Computed values

We ran DFT-r2SCAN on Y$_2$Ni$_4$PdGa$_3$ (P-4m2, No. 115) and found that its interband ε2 (3 eV) is 11 and its interband ε2 (5 eV) is 6.0.

We ran DFT-r2SCAN on K$_4$Cd$_2$SnGe (Amm2, No. 38) and found that its calculated least direct gap with spin-orbit coupling is 0.52 eV.

When CaAu$_3$Ga$_4$ (P4/mmm, No. 123) is calculated with DFT-r2SCAN (remark: metallic, and in good metals electrons carry most of the heat), the bulk over shear modulus is 4.29, the longitudinal sound speed is 3.40 km/s, the transverse sound speed is 1.43 km/s, the mean sound speed is 1.62 km/s, the Debye temperature is 178 K and the minimum lattice thermal conductivity is 0.47 W/(m K).

We ran DFT-r2SCAN on Ba4Zn3In (I4/mmm) and found that its resistivity times mean free path along worst axis is 22.1 ×10⁻¹⁶ Ω m².

We ran r²SCAN+rVV10 on Sn$_4$SiAs$_6$ (Cc, No. 9) and found that its electrons per atom (filled shells, As 4p) is 3.5 and its band centre from the Fermi level (filled shells, As 4p) is -3.21 eV.

We ran DFT-r2SCAN on La$_2$Co$_3$Ni (R-3m, No. 166) and found that its volume is 16.8 Å³/atom.

When MnFeCoGa (Pmmm, No. 47) is calculated with DFT-r2SCAN, the field gradient Vzz (Mn) is -4.35 ×10²¹ V/m², the field gradient's asymmetry (Mn) is 0.31, the quadrupole coupling size (Mn) is 34.7 MHz, the highest NQR line (Mn) is 10.2 MHz, the field gradient Vzz (Fe) is -7.48 ×10²¹ V/m² and the field gradient's asymmetry (Fe) is 0.66.

When CsCeZnS$_3$ (Cmcm, No. 63) is calculated with r²SCAN+rVV10, the volume is 28.6 Å³/atom.

We ran r²SCAN+rVV10 on AgSn$_2$SbSe$_4$ (P2/m, No. 10) and found that its nearest neighbours (Ag–Se) is 2.82 Å, its nearest neighbours (Sb–Se) is 2.87 Å and its nearest neighbours (Sn–Se) is 2.93 Å.

We ran r²SCAN shifted to the HSE06 gap on KCu3S2 (C2/m) and found that its calculated onset above band gap is 0.17 eV, its onset of direct absorption at 10 per μm is 2.86 eV, its direct absorption at 589 nm is 3.2 per μm and its efficiency of an ideal solar cell 0.5 μm thick by direct absorption is 24.8 %.

When Ga$_8$Al (I4/mmm, No. 139) is calculated with DFT-r2SCAN, the field gradient Vzz (Al) is -1.23 ×10²¹ V/m², the field gradient's asymmetry (Al) is 0.00, the quadrupole coupling size (Al) is 4.37 MHz and the highest NQR line (Al) is 1.31 MHz.

When YbAu3Al7 (R-3c) is calculated with DFT-r2SCAN, the states at the Fermi level per eV per atom of its element (Yb 5d) is 0.48, the states at the Fermi level per eV per atom of its element (Yb 4f) is 3.45, the states at the Fermi level per eV per atom of its element (Au 5d) is 0.044 and the states at the Fermi level per eV per atom of its element (Al 3p) is 0.23.

We ran DFT-r2SCAN on HfCoRuAl (F-43m) and found that its formation energy is -0.68 eV/atom.

We ran r²SCAN+rVV10 shifted to the HSE06 gap on CsSmTe$_2$ (R-3m, No. 166) and found that its refractive index at long wavelengths is 2.48, its electronic permittivity is 6.13, its refractive index at 589 nm is 2.79, its birefringence at long wavelengths is 0.125, its birefringence at 589 nm is 0.240 and its onset of direct absorption at 1 per μm is 2.70 eV.

When C$_{20}$H$_{12}$CuN$_2$O$_4$ (C2/c, No. 15) is calculated with r²SCAN+rVV10, the volume is 9.8 Å³/atom.

We ran DFT-r2SCAN on Ta$_3$CP (Cmcm, No. 63) and found that its states at Fermi level with spin-orbit coupling is 0.48 per eV per atom and its cohesive energy with spin-orbit coupling is 7.47 eV/atom.